Relaxed structures from a DFT study of TaF5 adsorbed on Si-terminated TaSi2(10-12) precovered with 15.7 Si per nm²

They can include metastable forms and reference structures, such as a clean host or a free molecule. Learned potentials proposed many of the starting structures, and made any amorphous part.

A slab (F5Si84Ta28), relaxed in rev-vdW-DF2 with the first 45 atoms held:
117
Lattice="14.3049 0 0 -4.6427 10.6756 0 0 0 27.5" pbc="T T F"
Si 10.787 1.638 6
Si 6.519 2.264 6.038
Si -0.298 5.197 6
Si 9.74 5.822 6.038
Si 2.923 8.755 6
Si -1.344 9.381 6.038
Si 13.721 0.529 6.488
Si 2.636 4.087 6.488
Si 5.857 7.646 6.488
Ta 8.317 0.564 6.88
Si 4.068 1.101 6.86
Ta 11.538 4.123 6.88
Si 7.289 4.66 6.86
Ta 0.454 7.681 6.88
Si 10.509 8.218 6.86
Ta 0.257 3.004 7.31
Ta 3.478 6.563 7.31
Ta 6.698 10.121 7.31
Ta 1.67 0.107 7.74
Ta 4.891 3.665 7.74
Ta 8.112 7.224 7.74
Si 9.069 3.049 7.759
Si -2.015 6.607 7.759
Si 1.205 10.166 7.759
Si 12.182 1.921 8.132
Si 1.098 5.48 8.132
Si 4.319 9.038 8.132
Si 6.761 2.045 8.581
Si 2.493 2.671 8.62
Si 9.981 5.604 8.581
Si 5.714 6.229 8.62
Si -1.103 9.162 8.581
Si 8.935 9.788 8.62
Si 9.695 0.936 9.069
Si -1.389 4.494 9.069
Si 1.831 8.053 9.069
Si 0.042 1.508 9.442
Si 3.263 5.067 9.442
Si 6.483 8.625 9.442
Ta 4.291 0.971 9.461
Ta 7.512 4.53 9.461
Ta 10.733 8.088 9.461
Ta 10.536 3.411 9.891
Ta -0.548 6.97 9.891
Ta 2.672 10.528 9.891
Ta 11.952 0.511 10.323
Si 5.033 3.457 10.32
Ta 0.86 4.078 10.339
Si 8.259 7.033 10.335
Ta 4.081 7.619 10.335
Si -2.838 10.572 10.29
Si 8.187 2.289 10.683
Si 11.397 5.866 10.686
Si 0.3 9.432 10.671
Si 12.774 3.039 11.126
Si 2.749 2.467 11.162
Si 5.918 5.985 11.24
Si 1.713 6.649 11.183
Si 9.157 9.522 11.193
Si 4.921 10.172 11.215
Si 5.707 1.316 11.602
Si 8.888 4.937 11.637
Si -2.163 8.451 11.646
Ta 6.741 8.484 12.01
Ta 0.294 1.378 12.056
Si 10.404 1.918 12.084
Ta 3.446 4.941 12.149
Si -0.704 5.495 12.109
Si 2.479 9.012 12.054
Ta 3.249 0.241 12.389
Ta 6.499 3.738 12.47
Ta 9.776 7.307 12.498
Ta 0.091 8.051 12.841
Si 12.16 0.213 12.915
Ta 7.919 0.918 12.91
Ta 11.101 4.487 12.895
Si 1.084 3.887 12.985
Si 4.482 7.562 12.978
Si -3.687 9.732 13.165
Si 4.263 2.566 13.25
Si 7.392 6.246 13.324
Si 8.851 3.272 13.444
Si -2.14 6.824 13.542
Si -1.13 3.102 13.562
Si 0.871 10.481 13.693
Si 1.651 6.297 13.818
Si 10.115 0.173 14.128
Si 1.801 1.478 14.309
Si 3.571 9.345 14.399
Si 4.197 5.789 14.627
Si 7.387 8.406 14.591
Si 13.765 0.686 14.696
Si 2.797 3.596 14.801
Si 6.255 2.192 14.918
Si 6.31 4.676 14.994
Si 10.009 6.211 15.024
Si -1.426 10.344 15.018
Si 9.716 8.801 15.186
Si 1.443 8.621 15.329
Si 10.059 3.868 15.417
Si -0.986 8.042 15.357
Si 8.607 1.844 15.456
Si 12.099 2.578 15.649
Si 1.148 4.975 15.843
Si 7.741 6.312 15.901
Si 5.518 9.179 15.953
Si 5.262 0.244 16.167
Si -2.238 6.266 16.239
Si 2.638 6.723 16.302
Si 10.509 0.819 16.514
Si -0.959 4.331 16.734
F -2.551 6.606 17.933
F 11.319 4.054 19.008
F 0.017 6.263 18.995
Ta -1.467 5.139 19.299
F -0.55 3.903 20.32
F -2.349 6.33 20.45

A slab (F5Si84Ta28), relaxed in rev-vdW-DF2 with the first 45 atoms held:
117
Lattice="14.3049 0 0 -4.6427 10.6756 0 0 0 27.5" pbc="T T F"
Si 10.787 1.638 6
Si 6.519 2.264 6.038
Si -0.298 5.197 6
Si 9.74 5.822 6.038
Si 2.923 8.755 6
Si -1.344 9.381 6.038
Si 13.721 0.529 6.488
Si 2.636 4.087 6.488
Si 5.857 7.646 6.488
Ta 8.317 0.564 6.88
Si 4.068 1.101 6.86
Ta 11.538 4.123 6.88
Si 7.289 4.66 6.86
Ta 0.454 7.681 6.88
Si 10.509 8.218 6.86
Ta 0.257 3.004 7.31
Ta 3.478 6.563 7.31
Ta 6.698 10.121 7.31
Ta 1.67 0.107 7.74
Ta 4.891 3.665 7.74
Ta 8.112 7.224 7.74
Si 9.069 3.049 7.759
Si -2.015 6.607 7.759
Si 1.205 10.166 7.759
Si 12.182 1.921 8.132
Si 1.098 5.48 8.132
Si 4.319 9.038 8.132
Si 6.761 2.045 8.581
Si 2.493 2.671 8.62
Si 9.981 5.604 8.581
Si 5.714 6.229 8.62
Si -1.103 9.162 8.581
Si 8.935 9.788 8.62
Si 9.695 0.936 9.069
Si -1.389 4.494 9.069
Si 1.831 8.053 9.069
Si 0.042 1.508 9.442
Si 3.263 5.067 9.442
Si 6.483 8.625 9.442
Ta 4.291 0.971 9.461
Ta 7.512 4.53 9.461
Ta 10.733 8.088 9.461
Ta 10.536 3.411 9.891
Ta -0.548 6.97 9.891
Ta 2.672 10.528 9.891
Ta 11.955 0.519 10.328
Si 5.037 3.45 10.32
Ta 0.871 4.072 10.335
Si 8.271 7.041 10.347
Ta 4.078 7.62 10.341
Si -2.843 10.572 10.296
Si 8.182 2.29 10.694
Si 11.396 5.878 10.668
Si 0.3 9.433 10.671
Si 2.756 2.47 11.173
Si 12.775 3.059 11.174
Si 5.907 5.97 11.193
Si 1.718 6.649 11.177
Si 9.156 9.519 11.208
Si 4.92 10.168 11.22
Si 5.718 1.307 11.603
Si 8.885 4.947 11.646
Si -2.193 8.428 11.647
Ta 6.74 8.479 12
Ta 0.286 1.395 12.087
Si 10.381 1.906 12.062
Ta 3.475 4.943 12.125
Si -0.729 5.497 12.124
Si 2.466 9.026 12.056
Ta 3.252 0.24 12.376
Ta 6.521 3.721 12.454
Ta 9.718 7.312 12.63
Ta 11.131 4.462 12.79
Si 12.132 0.222 12.924
Ta 7.938 0.916 12.926
Ta 0.053 8.078 12.857
Si 1.031 3.878 12.954
Si 4.464 7.542 12.977
Si 7.328 6.207 13.227
Si -3.646 9.745 13.156
Si 4.268 2.567 13.295
Si 8.898 3.293 13.474
Si 1.622 6.238 13.646
Si -2.173 6.806 13.626
Si 0.89 10.477 13.678
Si -1.166 3.235 13.884
Si 10.123 0.224 14.187
Si 1.824 1.487 14.319
Si 3.597 9.315 14.404
Si 7.577 8.425 14.519
Si 4.354 5.736 14.614
Si 13.804 0.645 14.691
Si 2.757 3.676 14.735
Si 6.337 2.163 14.864
Si 6.476 4.658 15.034
Si -1.398 10.294 14.988
Si 10.432 5.858 15.148
Si 10.732 3.46 15.176
Si 9.891 8.835 15.245
Si -0.947 7.987 15.391
Si 1.422 8.654 15.375
Si 8.749 1.927 15.5
Si 8.115 6.29 15.604
Si 2.422 6.473 15.884
Si 5.606 9.101 15.891
Si -0.598 4.231 16.085
Si 5.263 0.276 16.153
Si 12.534 2.117 16.206
Si 10.504 0.678 16.606
Si -1.962 6.182 16.593
Si 1.696 4.411 16.748
F 4.457 3.15 17.668
F 2.4 1.464 17.825
Ta 2.963 2.972 18.853
F 3.335 4.706 19.512
F 1.237 3.05 19.619
F 3.849 1.991 20.184

A slab (F5Si84Ta28), relaxed in rev-vdW-DF2 with the first 45 atoms held:
117
Lattice="14.3049 0 0 -4.6427 10.6756 0 0 0 27.5" pbc="T T F"
Si 10.787 1.638 6
Si 6.519 2.264 6.038
Si -0.298 5.197 6
Si 9.74 5.822 6.038
Si 2.923 8.755 6
Si -1.344 9.381 6.038
Si 13.721 0.529 6.488
Si 2.636 4.087 6.488
Si 5.857 7.646 6.488
Ta 8.317 0.564 6.88
Si 4.068 1.101 6.86
Ta 11.538 4.123 6.88
Si 7.289 4.66 6.86
Ta 0.454 7.681 6.88
Si 10.509 8.218 6.86
Ta 0.257 3.004 7.31
Ta 3.478 6.563 7.31
Ta 6.698 10.121 7.31
Ta 1.67 0.107 7.74
Ta 4.891 3.665 7.74
Ta 8.112 7.224 7.74
Si 9.069 3.049 7.759
Si -2.015 6.607 7.759
Si 1.205 10.166 7.759
Si 12.182 1.921 8.132
Si 1.098 5.48 8.132
Si 4.319 9.038 8.132
Si 6.761 2.045 8.581
Si 2.493 2.671 8.62
Si 9.981 5.604 8.581
Si 5.714 6.229 8.62
Si -1.103 9.162 8.581
Si 8.935 9.788 8.62
Si 9.695 0.936 9.069
Si -1.389 4.494 9.069
Si 1.831 8.053 9.069
Si 0.042 1.508 9.442
Si 3.263 5.067 9.442
Si 6.483 8.625 9.442
Ta 4.291 0.971 9.461
Ta 7.512 4.53 9.461
Ta 10.733 8.088 9.461
Ta 10.536 3.411 9.891
Ta -0.548 6.97 9.891
Ta 2.672 10.528 9.891
Ta 11.944 0.511 10.329
Si 5.035 3.458 10.322
Ta 0.854 4.078 10.309
Ta 4.076 7.624 10.338
Si -2.847 10.563 10.291
Si 8.252 7.026 10.35
Si 8.189 2.295 10.697
Si 11.413 5.849 10.7
Si 0.277 9.429 10.678
Si 2.749 2.494 11.155
Si 12.779 3.037 11.159
Si 5.927 5.978 11.219
Si 1.697 6.644 11.2
Si 9.2 9.564 11.162
Si 4.931 10.167 11.218
Si 5.72 1.321 11.585
Si 8.94 4.889 11.59
Si -2.15 8.424 11.619
Si 2.418 9.025 12.009
Ta 0.297 1.385 12.086
Si 10.323 1.929 12.107
Ta 3.455 4.965 12.139
Ta 6.76 8.466 12.097
Si -0.723 5.512 12.166
Ta 3.256 0.268 12.341
Ta 6.522 3.742 12.469
Ta 9.749 7.347 12.503
Si 12.109 0.24 12.908
Ta 7.93 0.958 12.921
Si 1.066 3.869 12.891
Ta 11.132 4.454 12.907
Si 4.396 7.573 12.948
Ta 0.043 8.076 12.907
Si -3.568 9.707 13.235
Si 4.267 2.576 13.256
Si 7.4 6.132 13.301
Si 8.839 3.439 13.645
Si -2.265 6.828 13.706
Si 0.853 10.515 13.669
Si -1.087 3.108 13.785
Si 1.585 6.247 13.831
Si 10.079 0.096 14.177
Si 8.46 8.862 14.227
Si 1.874 1.499 14.311
Si 3.396 9.387 14.297
Si 13.888 0.488 14.609
Si 4.237 5.78 14.623
Si 2.758 3.715 14.696
Si 9.575 6.059 14.769
Si 6.299 2.104 14.877
Si 6.479 7.838 14.93
Si -1.474 10.208 14.888
Si 6.266 4.521 15.03
Si 10.945 2.978 15.09
Si 1.293 8.679 15.318
Si 8.745 1.868 15.497
Si -1.107 7.941 15.507
Si 11.644 5.178 15.595
Si -0.612 3.968 16.035
Si 5.144 0.252 16.123
Si 1.451 5.171 16.056
Si 12.672 1.776 16.23
Si 7.636 6.101 16.157
Si 2.905 7.074 16.247
Si 4.791 8.91 16.201
Si 10.39 0.412 16.557
F 10.809 7.837 17.609
F -1.788 9.82 18.1
F -1.634 6.04 18.302
Ta -1.76 7.942 18.374
F 0.125 8.02 18.543
F -2.244 8.014 20.175

A slab (F5Si84Ta28), relaxed in rev-vdW-DF2 with the first 45 atoms held:
117
Lattice="14.3049 0 0 -4.6427 10.6756 0 0 0 27.5" pbc="T T F"
Si 10.787 1.638 6
Si 6.519 2.264 6.038
Si -0.298 5.197 6
Si 9.74 5.822 6.038
Si 2.923 8.755 6
Si -1.344 9.381 6.038
Si 13.721 0.529 6.488
Si 2.636 4.087 6.488
Si 5.857 7.646 6.488
Ta 8.317 0.564 6.88
Si 4.068 1.101 6.86
Ta 11.538 4.123 6.88
Si 7.289 4.66 6.86
Ta 0.454 7.681 6.88
Si 10.509 8.218 6.86
Ta 0.257 3.004 7.31
Ta 3.478 6.563 7.31
Ta 6.698 10.121 7.31
Ta 1.67 0.107 7.74
Ta 4.891 3.665 7.74
Ta 8.112 7.224 7.74
Si 9.069 3.049 7.759
Si -2.015 6.607 7.759
Si 1.205 10.166 7.759
Si 12.182 1.921 8.132
Si 1.098 5.48 8.132
Si 4.319 9.038 8.132
Si 6.761 2.045 8.581
Si 2.493 2.671 8.62
Si 9.981 5.604 8.581
Si 5.714 6.229 8.62
Si -1.103 9.162 8.581
Si 8.935 9.788 8.62
Si 9.695 0.936 9.069
Si -1.389 4.494 9.069
Si 1.831 8.053 9.069
Si 0.042 1.508 9.442
Si 3.263 5.067 9.442
Si 6.483 8.625 9.442
Ta 4.291 0.971 9.461
Ta 7.512 4.53 9.461
Ta 10.733 8.088 9.461
Ta 10.536 3.411 9.891
Ta -0.548 6.97 9.891
Ta 2.672 10.528 9.891
Ta 11.954 0.522 10.343
Si 5.027 3.45 10.317
Ta 0.867 4.066 10.312
Si 8.272 7.043 10.338
Ta 4.076 7.626 10.332
Si -2.848 10.572 10.302
Si 8.184 2.293 10.688
Si 11.401 5.884 10.668
Si 0.292 9.425 10.685
Si 2.753 2.466 11.163
Si 12.772 3.059 11.177
Si 5.889 5.973 11.189
Si 1.721 6.647 11.199
Si 9.161 9.521 11.211
Si 4.923 10.181 11.236
Si 5.716 1.312 11.595
Si 8.885 4.953 11.635
Si -2.181 8.429 11.672
Ta 6.755 8.488 11.977
Si 2.465 9.013 12.044
Ta 0.272 1.381 12.083
Si 10.37 1.93 12.064
Ta 3.448 4.934 12.144
Si -0.715 5.489 12.139
Ta 3.243 0.244 12.39
Ta 6.519 3.735 12.437
Ta 9.727 7.31 12.62
Ta 11.127 4.485 12.791
Ta 7.933 0.958 12.927
Si 1.037 3.839 12.89
Ta 0.092 8.054 12.883
Si 12.096 0.219 12.957
Si 4.501 7.61 12.958
Si 7.321 6.222 13.202
Si -3.651 9.737 13.166
Si 4.293 2.565 13.276
Si 8.889 3.33 13.483
Si -2.159 6.824 13.64
Si 0.887 10.499 13.686
Si 1.536 6.14 13.799
Si -1.164 3.296 13.904
Si 10.104 0.383 14.283
Si 1.809 1.508 14.331
Si 3.583 9.403 14.34
Si 7.55 8.441 14.5
Si 4.317 5.834 14.588
Si 13.798 0.666 14.689
Si 2.775 3.678 14.677
Si 6.315 2.177 14.858
Si 6.431 4.686 14.997
Si -1.406 10.302 14.987
Si 10.393 5.912 15.133
Si 10.742 3.501 15.163
Si 9.852 8.845 15.252
Si -0.948 7.995 15.417
Si 1.445 8.663 15.353
Si 8.724 2.039 15.572
Si 8.07 6.302 15.585
Si 5.603 9.146 15.762
Si -0.806 4.268 16.149
Si 1.422 5.003 16.062
Si 5.261 0.277 16.162
Si 12.482 2.077 16.215
Si 2.793 6.847 16.185
Si -2.081 6.276 16.661
Si 10.452 0.736 16.75
F 3.637 7.318 17.565
F 3.331 10.004 17.88
F 6.267 7.832 18.353
Ta 4.963 9.2 18.435
F 5.944 10.298 19.594
F 4.039 8.444 19.889

A slab (F5Si84Ta28), relaxed in rev-vdW-DF2 with the first 45 atoms held:
117
Lattice="14.3049 0 0 -4.6427 10.6756 0 0 0 27.5" pbc="T T F"
Si 10.787 1.638 6
Si 6.519 2.264 6.038
Si -0.298 5.197 6
Si 9.74 5.822 6.038
Si 2.923 8.755 6
Si -1.344 9.381 6.038
Si 13.721 0.529 6.488
Si 2.636 4.087 6.488
Si 5.857 7.646 6.488
Ta 8.317 0.564 6.88
Si 4.068 1.101 6.86
Ta 11.538 4.123 6.88
Si 7.289 4.66 6.86
Ta 0.454 7.681 6.88
Si 10.509 8.218 6.86
Ta 0.257 3.004 7.31
Ta 3.478 6.563 7.31
Ta 6.698 10.121 7.31
Ta 1.67 0.107 7.74
Ta 4.891 3.665 7.74
Ta 8.112 7.224 7.74
Si 9.069 3.049 7.759
Si -2.015 6.607 7.759
Si 1.205 10.166 7.759
Si 12.182 1.921 8.132
Si 1.098 5.48 8.132
Si 4.319 9.038 8.132
Si 6.761 2.045 8.581
Si 2.493 2.671 8.62
Si 9.981 5.604 8.581
Si 5.714 6.229 8.62
Si -1.103 9.162 8.581
Si 8.935 9.788 8.62
Si 9.695 0.936 9.069
Si -1.389 4.494 9.069
Si 1.831 8.053 9.069
Si 0.042 1.508 9.442
Si 3.263 5.067 9.442
Si 6.483 8.625 9.442
Ta 4.291 0.971 9.461
Ta 7.512 4.53 9.461
Ta 10.733 8.088 9.461
Ta 10.536 3.411 9.891
Ta -0.548 6.97 9.891
Ta 2.672 10.528 9.891
Ta 11.955 0.519 10.328
Si 5.037 3.45 10.32
Ta 0.871 4.072 10.335
Si 8.271 7.041 10.347
Ta 4.078 7.62 10.341
Si -2.843 10.572 10.296
Si 8.182 2.29 10.694
Si 11.396 5.878 10.668
Si 0.3 9.433 10.671
Si 2.756 2.47 11.173
Si 12.775 3.059 11.174
Si 5.907 5.97 11.193
Si 1.718 6.649 11.177
Si 9.156 9.519 11.208
Si 4.92 10.168 11.22
Si 5.718 1.307 11.603
Si 8.885 4.947 11.646
Si -2.193 8.428 11.647
Ta 6.74 8.479 12
Ta 0.286 1.395 12.087
Si 10.381 1.906 12.062
Ta 3.475 4.942 12.126
Si -0.729 5.497 12.124
Si 2.466 9.026 12.056
Ta 3.252 0.24 12.376
Ta 6.521 3.721 12.454
Ta 9.718 7.312 12.63
Ta 11.131 4.462 12.79
Si 12.133 0.222 12.924
Ta 7.938 0.915 12.926
Ta 0.053 8.078 12.857
Si 1.031 3.878 12.954
Si 4.463 7.542 12.977
Si 7.328 6.207 13.227
Si -3.646 9.745 13.156
Si 4.268 2.567 13.294
Si 8.898 3.293 13.474
Si 1.622 6.238 13.647
Si -2.173 6.806 13.626
Si 0.89 10.477 13.678
Si -1.166 3.235 13.884
Si 10.123 0.223 14.187
Si 1.824 1.487 14.319
Si 3.597 9.315 14.404
Si 7.577 8.425 14.519
Si 4.354 5.736 14.614
Si 13.804 0.645 14.691
Si 2.757 3.676 14.735
Si 6.337 2.163 14.864
Si 6.476 4.658 15.034
Si -1.398 10.294 14.989
Si 10.432 5.858 15.148
Si 10.732 3.461 15.176
Si 9.891 8.835 15.245
Si -0.947 7.988 15.392
Si 1.422 8.654 15.376
Si 8.749 1.927 15.499
Si 8.115 6.29 15.604
Si 2.422 6.472 15.885
Si 5.606 9.101 15.892
Si -0.599 4.232 16.084
Si 5.264 0.277 16.153
Si 12.534 2.118 16.206
Si 10.504 0.678 16.605
Si -1.962 6.182 16.593
Si 1.696 4.41 16.748
F 4.441 3.123 17.685
F 2.367 1.454 17.817
Ta 2.936 2.953 18.857
F 3.317 4.679 19.528
F 1.204 3.043 19.608
F 3.8 1.956 20.19

A slab (Si84Ta27), relaxed in rev-vdW-DF2 with the first 45 atoms held:
111
Lattice="14.3049 0 0 -4.6427 10.6756 0 0 0 27.5" pbc="T T F"
Si 10.787 1.638 6
Si 6.519 2.264 6.038
Si -0.298 5.197 6
Si 9.74 5.822 6.038
Si 2.923 8.755 6
Si -1.344 9.381 6.038
Si 13.721 0.529 6.488
Si 2.636 4.087 6.488
Si 5.857 7.646 6.488
Ta 8.317 0.564 6.88
Si 4.068 1.101 6.86
Ta 11.538 4.123 6.88
Si 7.289 4.66 6.86
Ta 0.454 7.681 6.88
Si 10.509 8.218 6.86
Ta 0.257 3.004 7.31
Ta 3.478 6.563 7.31
Ta 6.698 10.121 7.31
Ta 1.67 0.107 7.74
Ta 4.891 3.665 7.74
Ta 8.112 7.224 7.74
Si 9.069 3.049 7.759
Si -2.015 6.607 7.759
Si 1.205 10.166 7.759
Si 12.182 1.921 8.132
Si 1.098 5.48 8.132
Si 4.319 9.038 8.132
Si 6.761 2.045 8.581
Si 2.493 2.671 8.62
Si 9.981 5.604 8.581
Si 5.714 6.229 8.62
Si -1.103 9.162 8.581
Si 8.935 9.788 8.62
Si 9.695 0.936 9.069
Si -1.389 4.494 9.069
Si 1.831 8.053 9.069
Si 0.042 1.508 9.442
Si 3.263 5.067 9.442
Si 6.483 8.625 9.442
Ta 4.291 0.971 9.461
Ta 7.512 4.53 9.461
Ta 10.733 8.088 9.461
Ta 10.536 3.411 9.891
Ta -0.548 6.97 9.891
Ta 2.672 10.528 9.891
Ta 11.954 0.511 10.319
Si 5.036 3.455 10.319
Si 8.259 7.031 10.34
Ta 4.083 7.62 10.336
Si -2.84 10.573 10.29
Ta 0.861 4.086 10.366
Si 8.186 2.289 10.683
Si 11.396 5.86 10.689
Si 0.306 9.436 10.662
Si 12.773 3.037 11.131
Si 2.747 2.466 11.163
Si 5.925 5.987 11.242
Si 1.717 6.649 11.167
Si 9.152 9.514 11.194
Si 4.924 10.168 11.203
Si 5.708 1.315 11.601
Si 8.893 4.931 11.634
Si -2.158 8.457 11.621
Ta 6.733 8.479 12.024
Ta 0.303 1.386 12.073
Si 10.412 1.912 12.086
Ta 3.45 4.943 12.146
Si -0.72 5.506 12.092
Si 2.485 9.01 12.053
Ta 3.257 0.232 12.378
Ta 6.502 3.738 12.469
Ta 9.789 7.295 12.502
Ta 0.082 8.069 12.827
Si 12.187 0.215 12.903
Ta 7.917 0.898 12.906
Ta 11.106 4.485 12.913
Si 4.462 7.523 12.984
Si 1.081 3.914 13.053
Si 4.251 2.559 13.236
Si -3.686 9.727 13.165
Si 7.397 6.239 13.342
Si 8.846 3.254 13.439
Si -2.123 6.829 13.545
Si -1.157 3.051 13.582
Si 0.878 10.474 13.69
Si 1.68 6.332 13.76
Si 10.122 0.089 14.051
Si 1.832 1.454 14.311
Si 3.562 9.309 14.41
Si 7.411 8.387 14.598
Si 13.778 0.641 14.705
Si 4.192 5.718 14.653
Si 6.235 2.182 14.912
Si 2.832 3.565 14.868
Si 6.332 4.666 15.002
Si 9.948 6.21 15.022
Si -1.436 10.278 14.991
Si 9.735 8.773 15.19
Si 1.431 8.579 15.306
Si 8.591 1.788 15.415
Si 9.998 3.855 15.429
Si -0.965 7.975 15.387
Si 0.867 4.79 15.629
Si 12.07 2.631 15.69
Si -2.127 5.965 15.889
Si 5.542 9.172 15.945
Si 7.717 6.314 15.976
Si 5.241 0.21 16.154
Si 2.428 6.509 16.173
Si 10.534 0.816 16.426
Si -0.986 4.222 17.04
